Calculated properties

Sr on the La site (next to 4 F and 3 N) in La2Y2N3F3 [Pm] (12.5% Sr) was studied in PBEsol (remark: doubtful), where its M_tot per cell equals 0.087 μB and its highest spin magnetic moment among all atomic sites equals 0.013 μB.
Within PBEsol+D3, Ge on the Bi site in BiAl3O6 [R3] (1 in 4) is found to have a M_tot per cell of 1 μB and a highest spin magnetic moment among all atomic sites of 0.281 μB.